- low-density SiO₂ glass, one CO molecule: rev-vdW-DF2 on r2SCAN+rVV10 geometries (remark: not checked against measurements; the glass is a bond-switching model) median of ETS − E_gas for permeation over 5 cells (TS: highest point of the easiest path through the glass, gas: free-gas reference state) -0.05 eV, median diffusion activation energy ED (5 cells, maximum along the most favourable pathway through the glass, measured from the most stable site) 0.24 eV